DFT results

r2SCAN run on Ni3 Se4 Sn1 in C2 finished: avg. Bader charge (Ni) = 0.43 e, avg. Bader charge (Sn) = 1.10 e, avg. Bader charge (Se) = -0.60 e
r2SCAN run on Cu1 Ga1 Y1 in C2/m finished: avg. Bader charge (Y) = 1.65 e, avg. Bader charge (Cu) = -0.85 e, avg. Bader charge (Ga) = -0.80 e
r2SCAN run on B3 Co7 Tb2 in P6/mmm finished: avg. Bader charge (Tb) = 1.50 e, avg. Bader charge (Co) = -0.22 e, avg. Bader charge (B) = -0.49 e
r2SCAN run on As1 Ni1 Se1 in P2₁3 finished: avg. Bader charge (Ni) = 0.28 e, avg. Bader charge (As) = 0.12 e, avg. Bader charge (Se) = -0.40 e
r2SCAN run on Ca2AgAu3Ga4 in P-4m2 finished: avg. Bader charge (Ca) = 1.46 e, avg. Bader charge (Ag) = -0.39 e, avg. Bader charge (Au) = -1.22 e, avg. Bader charge (Ga) = 0.29 e
r2SCAN+rVV10 run on Bi1 Hg1 I1 Te1 in P3m1 finished: avg. Bader charge (Bi) = 0.88 e, avg. Bader charge (Hg) = 0.00 e, avg. Bader charge (Te) = -0.43 e, avg. Bader charge (I) = -0.45 e
r2SCAN run on germania in Cc finished: avg. Bader charge (Ge) = 2.56 e, avg. Bader charge (O) = -1.28 e
r2SCAN+U+rVV10 run on Cs2CrCl6 in P63mc finished: avg. Bader charge (Cs) = 0.88 e, avg. Bader charge (Cr) = 1.78 e, avg. Bader charge (Cl) = -0.59 e
r2SCAN run on Fe1 Ni14 Pd1 in Amm2 finished: avg. Bader charge (Fe) = 0.56 e, avg. Bader charge (Ni) = -0.01 e, avg. Bader charge (Pd) = -0.48 e
r2SCAN+rVV10 run on La5 Se7 in C2/m finished: avg. Bader charge (La) = 1.80 e, avg. Bader charge (Se) = -1.28 e
r2SCAN run on Sc1 Ti5 Zn6 in C2/m finished: avg. Bader charge (Sc) = 1.42 e, avg. Bader charge (Ti) = 1.05 e, avg. Bader charge (Zn) = -1.11 e
r2SCAN+rVV10 run on SrAuVTe3 in P21/m finished: avg. Bader charge (Sr) = 1.46 e, avg. Bader charge (Au) = -0.34 e, avg. Bader charge (V) = 1.17 e, avg. Bader charge (Te) = -0.76 e
r2SCAN+U run on Co1 F6 Pb1 Rb2 in C2/m finished: avg. Bader charge (Rb) = 0.91 e, avg. Bader charge (Pb) = 1.58 e, avg. Bader charge (Co) = 1.54 e, avg. Bader charge (F) = -0.82 e
r2SCAN+U+rVV10 run on Mn3VCl8 in R-3m finished: avg. Bader charge (Mn) = 1.45 e, avg. Bader charge (V) = 1.45 e, avg. Bader charge (Cl) = -0.72 e
r2SCAN+rVV10 run on Ba5 I3 P5 in C2/m finished: avg. Bader charge (Ba) = 1.40 e, avg. Bader charge (P) = -0.93 e, avg. Bader charge (I) = -0.78 e
r2SCAN run on Ag2 Au5 Ba4 in P2/m finished: avg. Bader charge (Ba) = 1.34 e, avg. Bader charge (Ag) = -0.45 e, avg. Bader charge (Au) = -0.89 e